Computed values

crystal; symmetry; method; energy of formation [eV/atom]
Al2GaGeIrSc3Sn; Ima2; r²SCAN; -0.8